Computed values

Compound  Symmetry  Theory  Colour parameter L*  Colour parameter a*  b*  Metric chroma C*ab
La6Co2Ga  Immm  r²SCAN  81  1  0.00  1
Ti₆NbMn₂  C2/m, No. 12  r²SCAN  80  1  -1  1